DFT results

tetragonal N2ScY (P4/mmm), +1.6% uniaxial deformation along [110]
functional: GGA-PBE
average lateral strain: -0.323 %

hexagonal ReS2Se2W (P-6m2), +1% uniaxial deformation along [1-100]
functional: PBE+D3(BJ)
average lateral strain: -0.201 %

tetragonal LiO4PZn (I-4), +2% uniaxial deformation along [001]
functional: GGA-PBEsol
average lateral strain: -0.876 %

CuAu-ordered In0.5Ga0.5Sb (P-4m2), +1% uniaxial deformation along [110]
functional: GGA-PBEsol
average lateral strain: -0.347 %

trigonal Hf4SSe6Te (P3m1), +3% uniaxial deformation along [1-100]
functional: PBE+D3(BJ)
average lateral strain: -0.523 %

defect chalcopyrite CdIn2Te4, +0.8% uniaxial deformation along [001]
functional: GGA-PBEsol
average lateral strain: -0.290 %

trigonal Si2Sn2Sr (P-3m1), +2.25% uniaxial deformation along [0001]
functional: GGA-PBE
average lateral strain: -0.442 %

tetragonal AgLaO7Ta2 (I-4m2), -2% uniaxial deformation along [110]
functional: GGA-PBE
average lateral strain: 0.738 %

trigonal Se (P3121), +2% uniaxial deformation along [11-20]
functional: PBE+D3(BJ)
average lateral strain: -0.468 %

trigonal Co2NiPt (P3m1), -0.8% uniaxial deformation along [1-100]
functional: GGA-PBEsol
average lateral strain: 0.233 %

InAlO3 (P63/mmc), +1% uniaxial strain along [0001]
functional: GGA-PBEsol
average lateral strain: -0.299 %

trigonal SSeZr (P3m1), -2.4% uniaxial deformation along [11-20]
functional: PBE+D3(BJ)
average lateral strain: 0.412 %

tetragonal CdPb2Sn3Te6 (P4/mmm), +1% uniaxial deformation along [110]
functional: GGA-PBEsol
average lateral strain: -0.043 %

rhombohedral ordered CdS0.8Te0.2 (R3m), -0.75% uniaxial deformation along [0001]
functional: GGA-PBEsol
average lateral strain: 0.234 %

trigonal BiBr9Cs3Sb (P3m1), -1.2% uniaxial deformation along [1-100]
functional: GGA-PBE
average lateral strain: 0.327 %

θ-CuGa2, +0.5% uniaxial deformation along [110]
functional: GGA-PBE
average lateral strain: -0.102 %

trigonal Mo2Se3Te5W2 (P3m1), +2% uniaxial deformation along [0001]
functional: rev-vdW-DF2
average lateral strain: -0.116 %

hexagonal C2PbTi4Zn (P-6m2), -3% uniaxial deformation along [11-20]
functional: GGA-PBE
average lateral strain: 0.649 %

tetragonal Ruddlesden-Popper Hf2O7Sr3 (I4/mmm), -2.4% uniaxial deformation along [110]
functional: GGA-PBE
average lateral strain: 0.697 %

Mg3GaAlO6 (R3m), +1.5% uniaxial strain along [0001]
functional: r²SCAN
average lateral strain: -0.347 %

rhombohedral GaIn2O6Sc (R3), -0.8% uniaxial deformation along [11-20]
functional: GGA-PBE
average lateral strain: 0.274 %

tetragonal Li2NbO7SrTa (I4mm), -3% uniaxial deformation along [001]
functional: GGA-PBEsol
average lateral strain: 0.440 %

rhombohedral Cr2Te3 (R-3), +1.2% uniaxial deformation along [0001]
functional: LDA
average lateral strain: -0.369 %

tetragonal GaNi5Zn4 (P4/m), -2.4% uniaxial deformation along [001]
functional: GGA-PBE
average lateral strain: 0.998 %